At the PBEsol level, Al2Ag3Zn3 (No. 189) shows a formation enthalpy of 0.0 eV atom⁻¹.
According to PET-OMat-S (machine-learned potential), WMo5 (No. 65) has a formation enthalpy of 0.0 eV atom⁻¹.